Calculated properties

Calculations on monoclinic Cu13O7 in No. 13 with r²SCAN+U+rVV10 yield a V/N of 13 Å³ per atom.
With RPBE, we obtain for the (100) surface of Sc3Te4 in I-43m a DFT-RPBE adsorption energy E_ads of O of -1.73 eV, a CO adsorption energy using the revised PBE functional of Hammer, Hansen and Nørskov of -0.53 eV and a DFT-RPBE adsorption energy of atomic oxygen minus that of CO of -1.20 eV.
Calculations on rhombohedral WBeN2 in No. 160 with r²SCAN yield a theoretical band gap Eg of 1.4 eV.
Calculations on trigonal Hg2V2C in No. 164 with a learned potential, on a structure that the potential relaxed and DFT didn't yield a V_MLIP (MLIP-relaxed geometry, not DFT-relaxed) of 14.48 Å³ per atom, a formation energy from a machine-learning potential on its own relaxed structure without DFT relaxation of -0.311 eV per atom and an energy relative to competing phases from a machine-learning potential, on a geometry optimized with the potential but not with DFT of -12 meV per atom.
Calculations on trigonal Ta26SmC27 in No. 164 with r²SCAN (remark: 4f moments left out) yield a net spin moment of 0.0 μB/atom.
Calculations on the (30-2) facet of monoclinic Al2Cd2Te5 in No. 5 with r²SCAN+rVV10 yield an E_surf of 0.5 J/m^2.
With r²SCAN, we obtain for trigonal ZrAs2 in No. 164 a ρ of 5.88 g cm⁻³, an atomization energy per atom of 4.15 eV per atom and a density of states at the Fermi level of 0.747 per eV per atom.
With HSE06, we obtain for monoclinic Cs3VO5 in No. 8 a theoretical direct gap Eg^dir of 4.52 eV and a bandgap calculated with spin–orbit coupling (SOC) of 4.42 eV.
With r²SCAN, we obtain for the (010) facet of orthorhombic Ba2SiO4 an E_surf of 0.8 J/m^2.
With r²SCAN, we obtain for Tm6Ta5C11 in R-3m a ρ of 11.98 g cm⁻³, an energy relative to the most stable decomposition products of 39 meV per atom and a density of states at the Fermi level of 0.16 per eV per atom.
With r²SCAN, we obtain for tetragonal AuCr2B2 in No. 119 a ρ of 10.33 g cm⁻³, an energy relative to the most stable decomposition products of 89 meV per atom, an atomization energy per atom of 4.81 eV per atom and a density of states at the Fermi level of 0.29 per eV per atom.
With r²SCAN, we obtain for the (0001) surface of Ni5Zn3GaAs in R3m (remark: on the second side of (0001), next to Ni and Zn) a final-state energy for H2 dissociation onto adjacent sites (r2SCAN) of -0.22 eV.
Calculations on the (041) facet of orthorhombic Al2RhSr in No. 63 with r²SCAN yield an E_surf of 1.0 J/m^2.
Calculations on Ag16Mg7PtSi8Se32 in P-42m with HSEsol yield a bandgap calculated with spin–orbit coupling (SOC) of 1.08 eV, a ρ of 5.16 g cm⁻³ and an energy relative to the most stable decomposition products of 55 meV per atom.
Calculations on rhombohedral Gd2O3 in No. 166 with r²SCAN yield a proportion of the equilibrium particle surface occupied by the dominant facet type of 62 %, a flatness of the crystal's equilibrium form of 3.03, a particle elongation (Gibbs–Wulff construction) of 1 and a degree of sphericity of the equilibrium crystal habit of 0.74.
Calculations on rhombohedral K2H(CN) in No. 160 with r²SCAN+rVV10 yield a V/N of 22 Å³ per atom.
Calculations on tetragonal Nb4Sr2O7 in No. 139 with r²SCAN yield a modulus of rigidity (G) of 96 GPa and a Young's modulus E of 244 GPa.
With PBE0, we obtain for monoclinic Na7EuBe8SiO32As7 in No. 5 (remark: the magnetic order is undecided) a maximum atomic magnetic moment μ_max of 6.77 μB and a μ_0M_s of 0.12 T.
With r²SCAN, we obtain for orthorhombic In2ZnK2Cs2As4 in No. 49 a net spin moment of 0.0 μB/atom.
With r²SCAN, we obtain for triclinic ordered Zn2In0.75Ga1.25O5 in No. 1 a net spin moment of 0.0 μB/atom.
Calculations on orthorhombic Ti2AsH in No. 63 with r²SCAN yield a formation enthalpy of -0.8 eV per atom.
Calculations on the (001) surface of ZrCo2Si2 in I4/mmm (no spin) with r²SCAN yield an E_surf of 2.2 J/m^2.
With r²SCAN, we obtain for La6Nd2O10NF in P2/m a V/N of 16 Å³ per atom.
Calculations on the (10-10) facet of hexagonal CoMn2As3 in No. 194 with r²SCAN yield an E_vac − EF of 5.0 eV.